Calculated properties

When ZrPdCu (P4/nmm) is calculated with r²SCAN+rVV10, the net magnetic moment μ is 0.00 μB/atom.
When pyrochlore Y₂Zr₂O₇ is calculated with hybrid DFT (HSE06), the computed direct band gap is 4.47 eV and the bandgap calculated with spin–orbit coupling (SOC) is 4.42 eV.
We ran DFT (r2SCAN) on the MgNi₂Si₂(102) surface (I4/mmm) (spin-unpolarized) and found that its vacuum work function is 4.31 eV.
We ran DFT (r2SCAN) on the ZrBeSi(101̄2) surface (P6₃/mmc) (remark: on (10−12), next to Be and Zr, at a higher saddle than the lowest, with the bond at 1.12 Å) and found that its r2SCAN TS energy for H₂ dissociation relative to the gas-phase molecule and clean surface is -0.29 eV.
We ran hybrid DFT (HSE06) on hemimorphite (Zn₄Si₂O₇(OH)₂·H₂O) and found that its computed electronic band gap is 5.26 eV.
When ThAs₂ (Pnma) is calculated with hybrid DFT (HSE06), the computed electronic band gap is 0.00 eV.
When Ca3Fe2TiO8 (P21) is calculated with r²SCAN+U, the bulk modulus is 152 GPa.
We ran DFT (r2SCAN) on Zr3Ir5Be2 (P4/mbm) and found that its computed electronic band gap is 0.00 eV.
We ran r²SCAN, from the Fermi surface on ScNiGe (Pnma) and found that its direction-averaged plasma frequency is 3.54 eV.
When ZnGa₂SiP₄ (I4̄2m) is calculated with r²SCAN+rVV10, the bulk modulus is 93 GPa.
We ran DFT (r2SCAN) on MgAl₂O₄ spinel (Fd3̄m) and found that its modulus of rigidity is 107 GPa and its Young's modulus of elasticity is 272 GPa. When it is measured, the shear modulus is 109 GPa (spinel) and the Young's modulus is 271 GPa (spinel, ceramic).
When Hf₂GeN (P6₃/mmc) (compare: mixture) is calculated with RPBE against the same mixture relaxed again, the RPBE formation energy with respect to the mixture of competing phases is 82 meV/atom.
We ran DFT (r2SCAN) on a neutral vacancy on the Al sublattice in YAl₇N₈ (Cm) and found that its ΔM_tot per vacancy is 1 μ_B.
We ran r²SCAN+rVV10 on Ba₂Mg₃F₁₀ (C2/m) and found that its bulk modulus is 81 GPa.
We ran DFT (r2SCAN) on InHf₆N₄ (Cmcm) and found that its formation enthalpy is -1.37 eV per atom.
We ran DFT (r2SCAN) on PdTe (P4₂/m) and found that its net magnetic moment μ is 0.00 μB/atom.
When the BaNi₂Ge₂(001) surface (I4/mmm) (sites: 1) is calculated with RPA, on RPBE's structures, the adsorption energy ΔE_ads of H at the random-phase approximation (RPA) level is -0.01 eV, the adsorption energy ΔE_ads of S at the random-phase approximation (RPA) level is -1.88 eV and the ΔΔE_ads(H − S) at the RPA level is 1.87 eV.
When the (110) surface of zinc-blende CdS (F-43m) is calculated with DFT (r2SCAN), the surface energy is 0.46 J/m2.
When Ni₁₃Pt₂ (P1̄) (double counting: fixed, kelvin: 600) is calculated with r²SCAN+DMFT at 600 K with a fixed double counting, the spectral weight on magnetic ions normalised to the total at the poorer edge of the DMFT energy gap, assigned 0 if there is no gap or a broad band sets it is 0.00 %.
We ran DFT (r2SCAN) on the hexagonal SrAl₂O₄(101̄0) surface (P6₃) (remark: a learned potential puts a cut that couldn't be used 0.19 J/m² lower) and found that its semi-local DFT ionization potential (IP) is 6.47 eV and its electron affinity (semilocal DFT) is 1.67 eV.
When MnCo₅Ga₂ (P4/mmm) is calculated with DFT (r2SCAN) (remark: 60% if the elements aren't told apart), the proportion of the equilibrium particle surface occupied by the dominant facet type is 42 %.
We ran DFT (r2SCAN) on WO(SO₄)₂ (P2₁/c) and found that its net magnetic moment μ is 0.00 μB/atom.
When Ag₁₆Zn₈Sn₇VTe₈S₂₄ (Cm) is calculated with r²SCAN+rVV10, the net magnetic moment μ is 0.00 μB/atom.
When Ag₂MgGeO₄ (I4̄) is calculated with an optimally tuned hybrid (PBE-based, with a spin-orbit correction), the computed direct–fundamental bandgap difference (optimally tuned hybrid functional) is 0.22 eV.